Simulation summary

Task: estimate the HSE result for substitutional Cr on the Zr site in monoclinic zirconium dioxide [No. 14] (charge -1, spin 3/2, about C1 symmetry, nucleus: Zr with 7 O at 2.05 to 2.27 Å, 3.12 Å from the atom with the most spin).
Answer: net spin on the atom (in its Voronoi cell) 0.002 electrons, net s spin on the atom (in its PAW sphere) 0.002 electrons and net d spin on the atom (in its PAW sphere) 0.001 electrons

Q: What does PBEsol (partly with r²SCAN force constants) + T-matrix and Boltzmann transport give for Co on a lattice site in cubic diamond (carbon) (charge -2, 3 unpaired electrons, no free-carrier scattering, 1e20 defects/cm³, 300 K, relaxation-time approximation) (remark: the same calculation in r2SCAN missed its lab check on dopants that give free carriers; leaves out scattering by the defect's spin or reorientation; from a small supercell, whose images affect the defect strongly)?
A: The phonon frequency (below which 50% of the heat is carried) is 5.8 THz and the phonon mean free path (below which 50% of the heat is carried) is 600 nm.

Q: What does HSE give for N on O's site next to Si on Al's site in rhombohedral LaAlO3 [R-3c] (in its lowest form at each charge) (remark: rough, as the host's stress is far from linear; not checked against measurements)?
A: The lowest principal value of the elastic dipole (positive if it expands the crystal) (charge 0) is -5.8 eV, the middle principal value of the elastic dipole (positive if it expands the crystal) (charge 0) is -4.4 eV and the highest principal value of the elastic dipole (positive if it expands the crystal) (charge 0) is -0.7 eV.

Q: What does HSE06+D3(BJ) give for an extra hydrogen atom in an interstitial position near the boundary between HfO2 (amorphous) and WS2 (monolayer) (0.4 Å into the monolayer WS2 from interface 1, bonded to 1 O at charge +1, bonded to 1 Hf at charge -1) (remark: one site in one model; one charge is only metastable; this method missed its lab check)?
A: The transition level above valence band of monolayer WS2 (+1/0) is 3.98 eV, the transition level below conduction band of monolayer WS2 (+1/0) is -1.91 eV, the transition level above valence band of amorphous HfO2 (+1/0) is 5.23 eV and the transition level below conduction band of amorphous HfO2 (+1/0) is 0.32 eV.

Q: What does LAK on r²SCAN geometries give for an O atom (bonded to 2 In and 1 Ga; 2.76 Å from the defect) at interstitial H (charge -1; as H on metal; nearest metals Ga at 1.5 Å, Ga at 1.7 Å, Ga at 2.9 Å, In at 3.0 Å and In at 3.3 Å) in amorphous indium-gallium oxide (1:1 In:Ga) (remark: such values missed their lab check; a learned potential made the glass; usually not the lowest form at this charge)?
A: The quadrupole coupling C_Q of ¹⁷O is 5.97 MHz.

Q: What does r²SCAN on HSE06 geometries give for a pair made of substitutional O on the N site and a vacant N site in cubic boron nitride (charge +1, spin 1/2, about Cs symmetry, nucleus: B with 4 N at 1.54 to 1.57 Å, 3.92 Å from the atom with the most spin, mean of 2 alike) (remark: this charge is never the stable one)?
A: The quadrupole coupling eQVzz/h of ¹¹B is -0.07 MHz and the net spin on the atom (in its Voronoi cell) is 0.010 electrons.

Task: estimate the r²SCAN result for a Zn atom (neighbours O at 1.93, 1.98, 2.02 and 2.11 Å; nearest metal Ga at 2.75 Å; 2.3 Å from the defect) at interstitial H (charge +1; as a hydroxyl; nearest metals Zn at 2.3 Å, Zn at 2.6 Å, In at 2.7 Å, Ga at 2.7 Å and Zn at 2.7 Å) in a-InGaZnO4 obtained at a quenching rate of 270 K ps⁻¹ (remark: not checked against measurements; a learned potential made the glass; without the cell's charged background, about 0.2 eV higher per unit of positive charge; with the core hole its sign may differ).
Answer: initial-state Zn 1s binding-energy shift (relative to its element's mean in the defect-free film) 0.47 eV and initial-state Zn 1s binding-energy shift (relative to the same atom without the defect) 0.41 eV

Task: estimate the HSE result for N on O's site next to N on O's site in bixbyite In2O3 [Ia-3] (charge +2, spin 1, about C2 symmetry, nucleus: N with 1 N at 1.29 Å and 3 In at 2.25 to 2.47 Å, part of the defect and with the most spin, mean of 2 alike).
Answer: principal ¹⁴N hyperfine value (smallest in size) -10.5 MHz, principal ¹⁴N hyperfine value (middle in size) 20.8 MHz, principal ¹⁴N hyperfine value (largest in size) 25.2 MHz and core-polarization part of the isotropic ¹⁴N hyperfine coupling -21.7 MHz